CdSe in P6$_{3}$/mmc, #194 / DFT-r2SCAN / calculated smallest valence-to-conduction band gap at the same k-point: 0.546 eV [experimental value: CdSe (P63mc): band gap 1.8 eV (295 K)]
MgAl$_{2}$O$_{4}$ spinel, -3% uniaxial strain along [001], other dimensions held / HSE06@PBE / calculated smallest valence-to-conduction band gap at the same k-point: 7.384 eV